First-principles data

MACE-MPA-0 (machine-learned potential) run on MoCoNi (P3m1) finished: c44 = 56.17 GPa, Poisson's ratio νH in the Hill approximation = 0.398, speed of sound (longitudinal, polycrystalline) = 5.271 km s⁻¹, vt (polycrystal) = 2.171 km s⁻¹, Debye temperature from elastic constants = 313.6 K
HSE06 run on iron(III) oxide, (100)-cut slab, about 10 Å thick, with Co for the outermost Fe finished: valence band maximum below the vacuum level = 6.23 eV